{"compound": "CrB-type ScSi", "space_group": "Cmcm", "system": "at 2 GPa", "method": "PBEsol", "atomic volume [A^3/atom]": 17}